gas-phase oxidative addition IrCp + HCl → IrHCpCl / ωB97X-D3(BJ) / q_Hirshfeld(Ir) in the product: 0.14 e